Computed values

TiCuAl3 intermetallic (P3m1, No. 156), Ag incorporated on the Cu sublattice, 1 in 6
functional: DFT (PBEsol)
near-Fermi-level density of states (DOS, window half-width ≈ 0.4 eV): 0.574 states/eV per atom

SnSi4C3Ge2 (Cm, No. 8), Al incorporated on the Si sublattice (site 4 of 4), 1 in 12
functional: PBE+D3(BJ)
near-Fermi-level density of states (DOS, window half-width ≈ 0.4 eV): 0.174 states/eV per atom